At the r2SCAN+rVV10 level, C<sub>7</sub>H<sub>16</sub>ClN<sub>3</sub>SSn (No. 2) shows an electric field gradient V<sub>zz</sub> at Sn of -36.2 ×10²¹ V/m², a η of the EFG at Sn of 0.60, an electric field gradient V<sub>zz</sub> at S of 17.3 ×10²¹ V/m², a η of the EFG at S of 0.83, an abs(C<sub>Q</sub>) for S of 29.0 MHz and a highest zero-field quadrupole resonance frequency of the S nuclei of 16.1 MHz. At the r2SCAN level, Zn<sub>3</sub>Al<sub>2</sub>Cr<sub>12</sub>Se<sub>24</sub> (No. 119) shows an electric field gradient V<sub>zz</sub> at Al of -0.77 ×10²¹ V/m², a η of the EFG at Al of 0.85, an abs(C<sub>Q</sub>) for Al of 2.72 MHz and a highest zero-field quadrupole resonance frequency of the Al nuclei of 0.738 MHz. According to r2SCAN, Ba2Mg3In (R-3m) has an electric field gradient V<sub>zz</sub> at Ba of -1.55 ×10²¹ V/m², a η of the EFG at Ba of 0.00, an abs(C<sub>Q</sub>) for Ba of 8.84 MHz, a highest zero-field quadrupole resonance frequency of the Ba nuclei of 4.42 MHz, an electric field gradient V<sub>zz</sub> at Mg of -0.26 ×10²¹ V/m² and a η of the EFG at Mg of 0.04. At the r2SCAN level, Fe<sub>4</sub>GeAs<sub>3</sub> (No. 6) shows an electric field gradient V<sub>zz</sub> at Ge of -7.37 ×10²¹ V/m², a η of the EFG at Ge of 0.31, an abs(C<sub>Q</sub>) for Ge of 34.9 MHz and a highest zero-field quadrupole resonance frequency of the Ge nuclei of 5.78 MHz. According to r2SCAN, SrPd5P2 (Immm) has an electric field gradient V<sub>zz</sub> at Sr of -1.34 ×10²¹ V/m², a η of the EFG at Sr of 0.04, an abs(C<sub>Q</sub>) for Sr of 9.85 MHz, a highest zero-field quadrupole resonance frequency of the Sr nuclei of 1.64 MHz, an electric field gradient V<sub>zz</sub> at P of 4.55 ×10²¹ V/m² and a η of the EFG at P of 0.93. According to r2SCAN+rVV10, RbLiTcCl<sub>6</sub> (No. 163) has an electric field gradient V<sub>zz</sub> at Rb of -3.74 ×10²¹ V/m², a η of the EFG at Rb of 0.00, an abs(C<sub>Q</sub>) for Rb of 12.1 MHz, a highest zero-field quadrupole resonance frequency of the Rb nuclei of 6.04 MHz, an electric field gradient V<sub>zz</sub> at Li of 0.011 ×10²¹ V/m² and a η of the EFG at Li of 0.03. At the r2SCAN+rVV10 level, BiMnSe2 (R-3m) shows an electric field gradient V<sub>zz</sub> at Bi of 54.2 ×10²¹ V/m², a η of the EFG at Bi of 0.00, an abs(C<sub>Q</sub>) for Bi of 553 MHz, a highest zero-field quadrupole resonance frequency of the Bi nuclei of 92.1 MHz, an electric field gradient V<sub>zz</sub> at Mn of -0.43 ×10²¹ V/m² and a η of the EFG at Mn of 0.00. According to r2SCAN, Zr<sub>2</sub>TaNbGe<sub>2</sub> (No. 71) has an electric field gradient V<sub>zz</sub> at Ge of -1.70 ×10²¹ V/m², a η of the EFG at Ge of 0.51, an abs(C<sub>Q</sub>) for Ge of 8.05 MHz and a highest zero-field quadrupole resonance frequency of the Ge nuclei of 1.31 MHz. At the r2SCAN+rVV10 level, barium copper tin selenide (BaCu<sub>2</sub>SnSe<sub>4</sub>) (No. 40) shows an electric field gradient V<sub>zz</sub> at Ba of 6.12 ×10²¹ V/m², a η of the EFG at Ba of 0.43, an abs(C<sub>Q</sub>) for Ba of 34.9 MHz, a highest zero-field quadrupole resonance frequency of the Ba nuclei of 18.0 MHz, an electric field gradient V<sub>zz</sub> at Cu of -1.79 ×10²¹ V/m² and a η of the EFG at Cu of 0.48. According to r2SCAN, AgRu(PO<sub>4</sub>)<sub>2</sub> (No. 12) has an electric field gradient V<sub>zz</sub> at P of -3.65 ×10²¹ V/m² and a η of the EFG at P of 0.27. At the r2SCAN+rVV10 level, Rb<sub>2</sub>LiErCl<sub>6</sub> (No. 225) shows an electric field gradient V<sub>zz</sub> at Rb of 0.00 ×10²¹ V/m², an electric field gradient V<sub>zz</sub> at Li of 0.00 ×10²¹ V/m², an electric field gradient V<sub>zz</sub> at Er of 0.00 ×10²¹ V/m², an electric field gradient V<sub>zz</sub> at Cl of 3.73 ×10²¹ V/m², a η of the EFG at Cl of 0.00 and an abs(C<sub>Q</sub>) for Cl of 7.37 MHz. According to r2SCAN+rVV10, La2CoS (Cmcm) has an electric field gradient V<sub>zz</sub> at Co of 1.31 ×10²¹ V/m², a η of the EFG at Co of 0.03, an abs(C<sub>Q</sub>) for Co of 13.3 MHz, a highest zero-field quadrupole resonance frequency of the Co nuclei of 2.85 MHz, an electric field gradient V<sub>zz</sub> at S of 0.65 ×10²¹ V/m² and a η of the EFG at S of 0.27.